Simulation summary

Au3InSbBi (space group P21/m, monoclinic) / GAM / N(E) within ~0.4 eV of E_F 0.422 states/eV per atom
Ga6Sr (space group P4/mmm, tetragonal) / vdW-DF2 / N(E) within ~0.4 eV of E_F 0.303 states/eV per atom
In4Ag2PdLa (space group R-3m, rhombohedral), neutral Ag_Pd, 32-atom simulation cell / r2SCAN+D3(BJ)-ATM / N(E) within ~0.4 eV of E_F 0.379 states/eV per atom
BiSn2Pd9 (space group P4/mmm, tetragonal), Al_Sn, 1 out of 4 / HSE06 (remark: doubtful: the average over energy may be far from the value at the Fermi level itself, and can even change the other way) / N(E) within ~0.4 eV of E_F 0.167 states/eV per atom
Ca2GaBi4 (space group I4/mmm) / r2SCAN-L (remark: doubtful) / N(E) within ~0.4 eV of E_F 0.423 states/eV per atom
fcc Fe (space group Fm-3m) / LDA / N(E) within ~0.4 eV of E_F 1.791 states/eV per atom / DOS spin polarization near E_F -17.23 % / maximum local spin moment 2.418 μ_B [expt.: ordered moment 0.7 μB (γ, for Fe, neutron diffraction)]
Pd2Pt9Ti (space group P4/mmm, tetragonal), neutral Ti_Pt (site 1 of 4), 24-atom simulation cell / r2SCAN / N(E) within ~0.4 eV of E_F 1.064 states/eV per atom
AlYLa14 (space group P4/mmm, tetragonal), neutral Va_La (site 2 of 5), 32-atom simulation cell / r2SCAN+rVV10 / N(E) within ~0.4 eV of E_F 1.476 states/eV per atom
Ni3InSn5 (space group P6/mmm) / PBEsol (remark: doubtful: it relaxed to a cell whose proportions differ from the given one's by over 8%) / N(E) within ~0.4 eV of E_F 0.601 states/eV per atom
Ni2HfSi2 (space group I4/mmm, tetragonal), Bi_Hf, 1 out of 5 / r2SCAN+SOC / N(E) within ~0.4 eV of E_F 0.483 states/eV per atom
WRuNi2 (space group I-4m2), Fe substituting for Ru, 1 in 8 / r2SCAN / N(E) within ~0.4 eV of E_F 0.896 states/eV per atom / DOS spin polarization near E_F -7.55 % / net μ_spin per cell 2.566 μ_B / maximum local spin moment 2.591 μ_B
Al3PdTa2 (space group P63/mmc, hexagonal) / r2SCAN / N(E) within ~0.4 eV of E_F 0.362 states/eV per atom